Calculated properties

Within r2SCAN+rVV10, a free-standing (100) film of 8 cation layers cut from tetragonal (P42/nmc) ZrO2 (indexed on a 3.6 × 3.6 × 5.2 Å cell, at +1.5% biaxial strain, bare) (remark: not checked against measurements) is found to have an in-plane stress along the 5.28 Å cell edge in the bulk crystal at the same strain (tensile positive) of 4.46 GPa, a σ_22 for bulk material strained to match the film (axis 2 in-plane and perpendicular to the 5.28 Å cell edge, tension positive) of 3.76 GPa and an in-plane shear stress along the 5.28 Å cell axis (absolute value, bulk reference at the same strain) of 0.04 GPa.